Calculated properties

compound	method	remark	hopping diffusion barrier in the easiest direction [eV]	barrier for exchange with a surface atom [eV]
single W adatom on one pseudomorphic layer of Rh grown on Cu(111)	r2SCAN+rVV10	not checked against measurements; the program warned about an electronic state; the slab's magnetism may be an artefact; the added element's arrangement is assumed	0.254	0.597